Simulation summary

Crystal & Symmetry & Case & Theory & Remark & Result \\
\hline
SiC & F$\bar{4}$3m & γ-line for a rigid shift of 1/2[1$\bar{1}$0] on the (111) plane, on the shuffle plane, 3% out-of-plane compression, constant-stress work term included & r2SCAN & not checked against measurements & unstable stacking fault energy γ$_{usf}$ with in-plane relaxation also allowed 3840 mJ/m²; fractional slip displacement at the energy maximum, with lateral as well as normal relaxation 0.5 \\
2H-MoS2 (P63/mmc) with As on 2.08% of the S sites (7.7×10²⁰ cm⁻³) & - & bulk layered crystal, periodic array of neutral dopants, at the undoped r2SCAN+rVV10 lattice, no spin-orbit coupling & r2SCAN on r2SCAN+rVV10 geometries & not checked against measurements & impurity scattering potential for holes (rms matrix element times cell volume) at q = 0.66 Å⁻¹ and 0.62 eV from the valence band edge 47 eV Å³ \\
clean TiN(100) surface & - & Ta atom (bonded to 5 N, and to N of the surface) of intact adsorbed Ta(NMe2)5, coverage 0.86 × 10¹⁴ cm⁻² & PBEsol ΔSCF on r2SCAN+rVV10 geometries & not checked against measurements; less sure for a transition metal in a compound & core-level Ta 4f7/2 binding-energy shift (relative to Ta bonded to 5 N in gaseous Ta(NMe2)5, after adding the adsorbate-free surface's work function) -1.85 eV \\
an isolated pair of neutral Ba and Pb atoms & - & lowest electronic state found, classical scattering by the repulsive part of the potential, by centre-of-mass energy & scalar-relativistic ωB97M-V & not checked against measurements & momentum transfer cross-section σ$_{mt}$ at a collision energy of 100 eV 6.52 Å²; momentum transfer cross-section σ$_{mt}$ at a collision energy of 300 eV 4.14 Å²; momentum transfer cross-section σ$_{mt}$ at a collision energy of 1000 eV 2.39 Å²; momentum transfer cross-section σ$_{mt}$ at a collision energy of 3000 eV 1.33 Å² \\
baddeleyite-type HfO$_2$ & - & O-site C complexed with Hf-site Mg (CO–MgHf), charge 0, at a 3-fold site of O, C1 symmetry, atom: the defect's C, with 1 O, 3 Hf and 1 Mg as neighbours & r2SCAN & - & Einstein frequency along the stiffest axis (all other atoms fixed) 974 1/cm; Einstein wavenumber along the intermediate principal axis (all other atoms fixed) 450 1/cm; Einstein wavenumber along the softest principal axis (all other atoms fixed) 345 1/cm \\
gas-phase dissociative ionization e⁻ + P(tBu)Cl2 → P(tBu)Cl + Cl⁺ + 2 e⁻ & - & - & CCSD(T)//ωB97X-D3(BJ) & not checked against measurements & 0 K thermochemical limit for the reaction 16.35 eV \\
MoSi2 & I4/mmm & Ag on Mo's site, rich limits set by the pure elements or spontaneous vacancies, ignoring other compounds & r2SCAN & not checked against measurements; may not be converged with the cell's size & dissolution energy of Ag from bulk Ag (Mo-rich) 4.50 eV; dissolution energy of Ag from bulk Ag (Si-rich) 3.09 eV \\
α-cristobalite SiO$_2$(101) surface with 4.9 single silanol groups per nm² & - & band of the Si-O stretch of OH bonded to Si (mixed with the bend of OH bonded to Si; motion of the slab's own bonds; the lower in wavenumber of 2 such; one mode per cell) at the reacting site after the step Hf-O-H* + ZrCl4 → Hf-O-ZrCl3* + HCl (earlier: HfCl4 binds at O-H and loses Cl as HCl, then H2O replaces the grafted group's Cl with OH, releasing HCl (three times)), 1.6 nm² surface cell & r2SCAN+rVV10 & not checked against measurements; the product may have lower forms & integrated IR absorption intensity per cell, polarised along the surface normal 4.9 km/mol \\
bare Ir(111) & - & Ru atom (in O3Ru; bonded to 3 O, and to Ir of the surface) of reacted RuO4 (split into O3Ru (on Ir) and O (on Ir)), coverage 0.98 per nm² & r2SCAN ΔSCF on r2SCAN+rVV10 geometries & its lab check passed, but had no case like this; its calibration, in a metal, may not carry over; other products may be lower; less sure for a transition metal in a compound & Ru 3d5/2 BE (vs. E$_F$, one-point calibration to experiment) 281.93 eV \\
amorphous Si3N4 with 4.3 NH2 and 4.3 NH per nm² & - & MoO2Cl2 adsorbed on a full inhibitor layer of butanoic acid (bound by nPrCOOH + NH2* → C4H7O2* + NH3; 4.3 per nm²), less one molecule per cell,, 1.16 nm² cell & ωB97M-V//r2SCAN+rVV10 & not checked against measurements; one patch of a glass that a learned potential made; the slab has a lower form & ΔE$_{ads}$ for the molecularly adsorbed state (negative = stable) -0.88 eV \\
gas-phase reaction Ir(MeCp)(cod) + H2 → IrH(cod) + MeCpH & - & cod: 1,5-cyclooctadiene & r2SCAN-D4//PBE0-D3(BJ) & not checked against measurements & molar enthalpy of reaction, Δ_rH_m, at 298 K 225.6 kJ mol⁻¹ \\
low-density non-crystalline InGaZnO$_4$ (mass density 4.75 g/cm³) & - & Zn atom (bonded to 4 O; 3.95 Å from the defect) at an O vacancy (charge +2; the missing O was bonded to 2 In and 1 Zn; nearest metals Zn at 2.4 Å, Zn at 2.8 Å, In at 2.9 Å, Ga at 3.9 Å and Zn at 4.0 Å) & r2SCAN & such values missed their lab check; a learned potential made the glass; includes a lasting rearrangement of the glass; the sign means little, as η is near 1 & ⁶⁷Zn quadrupolar coupling constant C_Q 12.7 MHz; quadrupole asymmetry parameter η 0.92 \\
HF adsorbed on hydroxylated β-Ga2O3(010), with 5.8 terminal OH and 5.8 bridging OH per nm² & - & coverage 0.73 per nm², intact & RPA@PBEsol//r2SCAN+rVV10 & not checked against measurements; at best metastable, as a reacted form is lower in r2SCAN+rVV10 & adsorption energy (negative if bound) -0.63 eV \\
Si-rich hydrogenated amorphous silicon nitride (a-SiN:H, 13 at.% H, Si$_{52}$N$_{56}$H$_{16}$ supercell) & - & reaction Si-Si + HF → Si-F + H-Si of one molecule with one Si-Si bond, at one 2.44 Å bond picked for a low product, with the attacked Si bonded to 3 N and 1 Si, and the leaving Si to 3 N and 1 Si at angles of 90°, 114° and 119° to the bond & PBE0-D3(BJ) on r2SCAN+rVV10 geometries & the glass is a bond-switching model & calculated E$_{LUMO}$ − E$_{HOMO}$ at Γ for the starting cell without the molecule 3.99 eV; calculated zone-center band gap of the supercell with the intact molecule next to the reaction site 3.96 eV; calculated supercell band gap at Γ in the product state 3.97 eV \\
a-In–Ga–Zn–O with cation ratio In:Ga:Zn = 1:1:2 & - & metal with a share of the trapped electrons at an O vacancy (charge 0) & HSE06 on r2SCAN geometries & such values missed their lab check; a learned potential made the glass; some sites include a lasting rearrangement of the glass & site-averaged magnitude of the ⁷¹Ga NMR quadrupolar coupling C_Q (14 such Ga sites) 17.5 MHz; min abs(C_Q) of ⁷¹Ga for 14 sites with Ga as that atom 7.3 MHz; highest gallium-71 quadrupolar coupling magnitude C_Q across 14 sites where the atom is gallium 29.5 MHz; standard deviation (1σ) of the magnitude of the ⁷¹Ga quadrupolar coupling constant C_Q over 14 sites where that atom is Ga 6.5 MHz \\
reaction Cu(dmap)* + H* → Cu* + Hdmap* on Al-terminated θ-CuAl2(001) & - & Hdmap: 1-dimethylamino-2-propanol, dmap: 1-dimethylamino-2-propoxide & harmonic transition-state theory on r2SCAN+rVV10//rev-vdW-DF2 & the same calculation in rev-vdW-DF2 missed its lab check on barriers; the saddle is only one stage's, and another may be higher; DFT didn't follow the whole path & log10(k$_f$/s⁻¹) at 200 °C, per site at unit coverages -5.9; log10(k$_f$/s⁻¹) at 300 °C, per site at unit coverages -2.5; log10(k$_f$/s⁻¹) at 400 °C, per site at unit coverages -0.1 \\
NH$_2$_Se defect in free-standing single-layer 2H-WSe$_2$ & - & - & r2SCAN+rVV10 & not checked against measurements & formation energy when neutral (from N2 gas, H2 gas and solid Se) 1.11 eV \\
bixbyite In2O3 & Ia-3 & interstitial Al & r2SCAN with HSE06 band edges + a hydrogenic model with r2SCAN's band mass & a lower state may be missing; an unsure finite-size correction; the host's gap may be too narrow & charge-state transition level (+3/+2) referenced to the VBM 2.38 eV; charge-state transition level (+3/+2) under the CBM 0.23 eV \\
gaseous Si(CH2SiMe3)F3 & - & name: trifluoro(trimethylsilylmethyl)silane & r2SCAN-D4//ωB97X-D3(BJ) & not checked against measurements & vertical ionization energy 10.20 eV; adiabatic ionisation energy 9.37 eV \\
gas-phase reaction CH3CH2OH + Si(OH)3(Si(OH)3) → SiH(OH)3 + Si(OH)3(OCH2CH3) & - & second reactant: a molecular model of an oxygen vacancy, which is an Si-Si bond; surface modeled: silica & ωB97X-D3(BJ) & - & entropy of activation at 298 K with respect to the free reactants (singlet channel, 1 bar standard state) -194.9 J/(mol K); zero-point energy correction to the activation enthalpy from separated reactants (singlet pathway) 7.5 kJ mol⁻¹ \\
protolysis reaction NbF5(g) + (CH3)2NNH2(g) → Nb(CH3N(CH3)NH)F4(g) + HF(g) & - & - & transition-state theory with Eckart tunneling on CCSD(T)//ωB97X-D3(BJ) & the same calculation in ωB97M-V missed its lab check on rates; the pair may be trapped as a complex; its basis overbinds saddles with such heavy atoms, so the barrier is probably too low & log10 rate constant (cm3 molecule-1 s-1, 100 °C, high-P limit) -14.2; log10 rate constant (cm3 molecule-1 s-1, 200 °C, high-P limit) -14.4; log10 rate constant (cm3 molecule-1 s-1, 300 °C, high-P limit) -14.5; log10 rate constant (cm3 molecule-1 s-1, 400 °C, high-P limit) -14.5 \\
N_O in amorphous In-Zn oxide (In:Zn = 1:3) & - & at the oxygen position bound to zinc at 1.95, 1.99 and 2.04 Å and to indium at 2.08 Å before defect formation & HSE06 (relaxed in HSE06) & a learned potential made the glass; not checked against measurements, and a related check on crystals missed; one site in one model; may include the glass's own relaxation & effective U of the defect -0.38 eV \\
an extra Sn atom in hydrogenated amorphous silicon nitride (SiN:H) with 20% H & - & charge 0, mean over cells' lowest sites & HSE06 on r2SCAN geometries & not checked against measurements; the glass is a bond-switching model; the guest binds to a flaw of the glass in some cells & solution energy referenced to the isolated Sn atom -1.26 eV \\
aqueous cleavage of the Si-O bond of Si(OSi(OH)3)2(OH)-OSi(OH)3 (a cluster model of SiO2) by water & - & extra explicit H2O: 3, medium: pure water, mechanism: associative & ωB97M-V/SMD//B3LYP-D4 & this method missed its lab check & electronic energy ΔE of the prereaction complex referenced to the free reactants -62.9 kJ mol⁻¹; ΔE$_{elec}$ of TS1 (Si–O formation, H transfer) vs. separated reactants 9.0 kJ mol⁻¹; adduct-intermediate electronic energy measured from the reactants at infinite separation 3.0 kJ mol⁻¹; relative electronic energy of transition state 2 (Si-O scission and H transfer, separated reactants as zero) 13.9 kJ mol⁻¹; relative electronic energy of the product complex (separated reactants set to zero) -49.0 kJ mol⁻¹ \\
[ReO$_4$]- (solvent: water) & - & tetrahedral coordination, spin singlet & ωB97M-V/SMD//B3LYP-D4 with no outer waters & - & orbital energy of the HOMO -10.834 eV; LUMO eigenvalue (state may have diffuse character) 0.705 eV; ΔG$_{solv}$ (implicit solvent) -248.2 kJ mol⁻¹; electric dipole moment with respect to the center of mass 0.00 D \\
Ni$_{50}$Zr$_{50}$ (amorphous) & - & NM calculation & RPBE on rescaled r2SCAN cells & not checked against measurements; a learned potential made the glass & mass-to-volume ratio 7.22 g/cm³ \\
amorphous Si3N4 with 4.3 NH2 and 4.3 NH per nm² versus amorphous SiO2 with 4.1 OH per nm² & - & initial uptake of tetraisopropoxohafnium with no inhibitor, precursor at 10 Pa & transition-state theory on rev-vdW-DF2//r2SCAN+rVV10 (no better than guessing on published processes) & this method missed its lab check on sticking probabilities; first steps on ideal surfaces, not a film's selectivity; one patch of a glass that a learned potential made; the slab has a lower form; this approach missed its lab check on selectivity & orders of magnitude by which the uptake rate on Si$_3$N$_4$ exceeds that on SiO$_2$ at 150 °C -0.1; orders of magnitude by which the uptake rate on Si$_3$N$_4$ exceeds that on SiO$_2$ at 250 °C -1.6; orders of magnitude by which the uptake rate on Si$_3$N$_4$ exceeds that on SiO$_2$ at 350 °C -2.8 \\
F_i in a-In-Ga-Zn-O (In:Ga:Zn = 2:3:1) & - & site occupied as fluoride at defect charge -1, In cations 2.08, 2.14 and 2.63 Å from F, electron chemical potential at the CBM, ½F$_2$ reference state & HSE06 & a learned potential made the glass; not checked against measurements; one site in one model & formation energy at charge -1 -3.09 eV \\
a-In–Ga–Zn–O with cation ratio In:Ga:Zn = 2:1:2 & - & Ga atom (bonded to 4 O at 1.80 to 1.86 Å), quenched, defect-free, sample ID 1 & HSE06 on r2SCAN geometries & such values missed their lab check; a learned potential made the glass & gallium-71 quadrupolar coupling C_Q 18.2 MHz \\
reaction Mo(PhEt)2* → Mo(cyclo[C(CHCH3)CHCHCHCHCH])(PhEt)* + H* on Mo(110) precovered with 4.6 NH per nm² & - & 1.75 nm² cell, PhEt: ethylbenzene & harmonic transition-state theory on optB88-vdW//rev-vdW-DF2 & the same calculation in rev-vdW-DF2 missed its lab check on clean surfaces' barriers; may be too fast, as any rise to the separated fragments isn't counted & decadic logarithm of the forward rate coefficient in s⁻¹ at 200 °C 11.5; decadic logarithm of the forward rate coefficient in s⁻¹ at 300 °C 11.8; decadic logarithm of the forward rate coefficient in s⁻¹ at 400 °C 12.0 \\
Pbcn-phase HfO$_2$ with La and Ta substituting 6.25% and 6.25% of the cations, respectively & - & relaxed lattice parameters and positions (zero stress), one Hf$_{28}$La$_2$Ta$_2$O$_{64}$ SQS, no configurational averaging & r2SCAN & not checked against measurements & calculated energy gap (counting any defect levels) 4.63 eV \\
gas-phase reaction InMe2(dmp) + H2O → InMe2(OH) + NMe2Pr & - & dmp: 3-dimethylaminopropyl & ωB97M-V//PBE0-D3(BJ) & not checked against measurements; the barrier from the reactants' complex may be much higher & enthalpy of activation at 298 K (one step, relative to separated reactants) 73.9 kJ mol⁻¹; one-step Gibbs activation energy at 298 K and 1 bar with respect to the free reactants 120 kJ mol⁻¹; one-step Gibbs activation energy at 500 K and 1 bar with respect to the free reactants 152 kJ mol⁻¹; one-step Gibbs activation energy at 700 K and 1 bar with respect to the free reactants 183 kJ mol⁻¹ \\